Calculated properties

[r²SCAN+SOC] Ru7Ga3 in C2/m: electronic density of states near the Fermi level (within about 0.2 eV) = 0.758 states/eV per atom
[vdW-DF] Y₂OsPt₃Si₄ in No. 115, biaxially strained by +1.2% in the (001) plane: electronic density of states near the Fermi level (within about 0.2 eV) = 0.310 states/eV per atom
[rVV10] FeIr₆Cu in No. 123: electronic density of states near the Fermi level (within about 0.2 eV) = 1.403 states/eV per atom, electron spin polarization in an energy window around EF = 17.82 %, largest atomic spin magnetic moment = 2.495 μ_B
[MS0] AuPbBi in No. 156, biaxially strained by +2% in the (0001) plane: electronic density of states near the Fermi level (within about 0.2 eV) = 0.403 states/eV per atom, average Fermi velocity = 9.176 10⁵ m/s, direction-averaged in-plane stress σip (positive for tension) = 1.058 GPa
[vdW-DF-cx] FePd in No. 221 (remark: not the ground state): electronic density of states near the Fermi level (within about 0.2 eV) = 1.447 states/eV per atom, average Fermi velocity = 2.724 10⁵ m/s, electron spin polarization in an energy window around EF = -87.08 %, largest atomic spin magnetic moment = 3.016 μ_B; vs experiment: FePd (CuAuI type, P4/mmm): ordered moment 2.85 μB (for Fe)
[rev-vdW-DF2] AuSn₄InSb₄ in No. 3, uniaxially strained by -1.5% along [001] (remark: doubtful): electronic density of states near the Fermi level (within about 0.2 eV) = 0.485 states/eV per atom
[LAK] Mg₃Y₄Ga in No. 123, biaxially strained by +4.5% in the (001) plane: electronic density of states near the Fermi level (within about 0.2 eV) = 0.855 states/eV per atom
[r2SCAN] Ti4VIn3 in I4/mmm: electronic density of states near the Fermi level (within about 0.2 eV) = 0.570 states/eV per atom
[r²SCAN+SOC] Mn₂Co₄AlGe in No. 123, uniaxially strained by +3% along [001]: electronic density of states near the Fermi level (within about 0.2 eV) = 0.460 states/eV per atom, largest atomic spin magnetic moment = 3.124 μ_B, maximum absolute site-resolved orbital moment m_orb = 0.013 μ_B
[r2SCAN] Fe₇Co₂ in No. 164, +1.5% biaxial strain parallel to (0001), zero out-of-plane strain: electronic density of states near the Fermi level (within about 0.2 eV) = 0.375 states/eV per atom, electron spin polarization in an energy window around EF = -34.12 %, largest atomic spin magnetic moment = 2.854 μ_B
[r²SCAN-L] MgInSnSb in No. 99, ε = +1.5% along [001], all other strain components zero (remark: doubtful): electronic density of states near the Fermi level (within about 0.2 eV) = 0.388 states/eV per atom, average Fermi velocity = 8.762 10⁵ m/s
[PBEsol] TiNb₃Ga₄ in No. 25, biaxially strained by +2% in the (001) plane: electronic density of states near the Fermi level (within about 0.2 eV) = 0.447 states/eV per atom, total energy per atom referenced to zero strain = 12.01 meV/atom, direction-averaged in-plane stress σip (positive for tension) = 5.754 GPa
[r²SCAN+D3(BJ)] In₂AlNAs₂ in No. 164: electronic density of states near the Fermi level (within about 0.2 eV) = 0.310 states/eV per atom
[r²SCAN+rVV10] SnPt2SSe5 in P3m1: electronic density of states near the Fermi level (within about 0.2 eV) = 0.092 states/eV per atom
[SOGGA] Zr2TaSb in P4/mmm: electronic density of states near the Fermi level (within about 0.2 eV) = 0.561 states/eV per atom, average Fermi velocity = 4.211 10⁵ m/s
[LDA] Zr4N3 in R3m, +1.6% biaxial strain in the (0001) plane, other dimensions held (remark: doubtful: the average over energy may be far from the value at the Fermi level itself, and can even change the other way): electronic density of states near the Fermi level (within about 0.2 eV) = 0.680 states/eV per atom
[PBEsol] Mn2FeSi in I4/mmm (remark: doubtful): electronic density of states near the Fermi level (within about 0.2 eV) = 0.854 states/eV per atom, electron spin polarization in an energy window around EF = 88.25 %, largest atomic spin magnetic moment = 2.358 μ_B, E_MAE (easy axis > 0) = -0.012 meV/atom, Ku = -0.183 MJ/m³, orbital contribution to the magnetic moment of the most magnetic element = 0.006 μ_B
[r2SCAN] Hf₃ZrCN₂ in No. 160, uniaxially strained by +3% along [11-20]: electronic density of states near the Fermi level (within about 0.2 eV) = 0.365 states/eV per atom
[MS2] V6CrFe in Cmmm, at 5 GPa: electronic density of states near the Fermi level (within about 0.2 eV) = 1.099 states/eV per atom
[WC] Cu7Cd in Fm-3m, at 20 GPa: electronic density of states near the Fermi level (within about 0.2 eV) = 0.294 states/eV per atom
[r2SCAN] Co₄ZnAl₃ in No. 123: electronic density of states near the Fermi level (within about 0.2 eV) = 0.268 states/eV per atom, Hill shear modulus = 132.0 GPa, VRH-averaged elastic modulus E = 323.3 GPa, C11 = 332.2 GPa, C12 = 126.3 GPa, C13 = 129.6 GPa
[PBEsol] Mg₂Pt₄B in No. 65, P = 3 GPa: electronic density of states near the Fermi level (within about 0.2 eV) = 0.296 states/eV per atom
[r2SCAN] Co₄Ni₃Ag in No. 10: electronic density of states near the Fermi level (within about 0.2 eV) = 0.822 states/eV per atom, electron spin polarization in an energy window around EF = -66.39 %, largest atomic spin magnetic moment = 1.958 μ_B
[LDA] V₅RhIn₂ in No. 115: electronic density of states near the Fermi level (within about 0.2 eV) = 0.833 states/eV per atom